At the harmonic transition-state theory on optB88-vdW//rev-vdW-DF2 level, the AlH(CH3)2Cl* + RhCl2* → AlH(CH3)Cl* + Rh(CH3)Cl2* step on the (110) surface of RhAl with mixed Al/Rh termination (remark: the same calculation in rev-vdW-DF2 missed its lab check on barriers; the barrier may be far too high, as the path may not begin at the reactant's lowest pose) shows a common logarithm of the rate constant of the back reaction in s⁻¹ per site, at 300 °C and unit coverages of 3.3. At the PBEsol on r²SCAN+rVV10 geometries level, an isolated slab with 5 metal-atom layers built from bulk P21/c ZrO2 in the (111) orientation (with 1 HCl taken up on each face per 49 Å² cell) (remark: not checked against measurements) shows an E_surf (mean of both faces, relative to the crystal and free HCl at 0 K) of 0.7 J/m², an E_form from bulk monoclinic P21/c and free molecular HCl at 0 K of 218.2 meV per cation and a mean HCl uptake energy per molecule, relative to the adsorbate-free film (negative if downhill) of -1.774 eV. According to DFT-HSE06, the divacancy (V_{Ge}–V_{Ge}) in alpha-germanium (at the measured lattice, charge -2, spin 1, about C2h symmetry, nucleus: Ge with 4 Ge at 2.45 to 2.46 Å, 6.71 Å from the atom with the most spin, mean of 2 alike) (remark: the ground state is unsure; probably depends on the cell's size; the isotropic part lacks core polarization) has a principal HFCC A(⁷³Ge), smallest in magnitude of -5.45 MHz, a ⁷³Ge A-tensor principal component (second largest in magnitude) of -5.55 MHz and a germanium-73 hyperfine interaction along the principal axis of strongest coupling of -6.39 MHz. At the rev-vdW-DF2 level, the reaction RuCp2* → Ru(Cp)* + (Cp)* on Ru(0001) precovered with 7.5 H per nm² (1.59 nm² cell) (remark: DFT didn't follow the whole path) shows a TS Ru···C distance (bond cleavage) of 2.17 Å, a transition-state imaginary-mode wavenumber with immobile slab atoms, sign dropped of 75 1/cm, a net charge on the adsorbate at the saddle point (Bader partitioning) of -0.09 e and a zero-point energy correction to the forward activation energy of -0.12 eV. According to DFT-r2SCAN, an H atom (neighbours Zn at 1.70 Å (which has 3 O), In at 1.78 Å (4 O); nearest O at 2.50 and 2.57 Å) at interstitial H (charge -1; as H on metal; nearest metals Zn at 1.7 Å, In at 1.8 Å, Ga at 2.5 Å, Zn at 3.3 Å and Zn at 3.3 Å) in a-InGaZnO4 cooled at a rate of 270 × 10¹² K/s (remark: such values missed their lab check, which had only other elements; a learned potential made the glass; usually not the lowest form at this charge) has a ²H NMR quadrupolar coupling parameter C_Q of 0.080 MHz and a quadrupole asymmetry parameter η of 0.15. At the HISS level, an O vacancy near the interface of amorphous ZrO2 on amorphous Al2O3 (4.2 Å into the amorphous Al2O3 from interface 2, at a site bonded to 3 Al) (remark: one site in one model; includes a wider rearrangement of the stack; a lower structure may be missing; the same calculation in HSE06 missed its lab check) shows a (+2/0) charge transition level above the a-ZrO2 VBM of 5.10 eV. According to transition-state theory on CCSD(T)//PBE0-D3(BJ), the gas-phase reaction CdMe2 + HF → CdMeF + CH4 (remark: not checked against measurements; the barrier from the reactants' complex may be much higher) has a log10 k_eff (s⁻¹) per molecule at 100 Pa co-reactant pressure and 200 °C of -1.2, a log10 k_eff (s⁻¹) per molecule at 100 Pa co-reactant pressure and 300 °C of -0.3 and a log10 k_eff (s⁻¹) per molecule at 100 Pa co-reactant pressure and 400 °C of 0.4. At the transition-state theory on r²SCAN-D4//PBE0-D3(BJ) level, the gas-phase reaction La(Me-amd)3 + H2O → La(OH)(Me-amd)2 + HMe-amd (Me-amd: N,N'-dimethylacetamidinato) (remark: not checked against measurements; the saddle lies below the separated products; the reactants first form a complex; the barrier from the reactants' complex may be much higher; at the collision or kT/h limit) shows a log10 k_eff (s⁻¹) per molecule at 100 Pa co-reactant pressure and 200 °C of 7.0.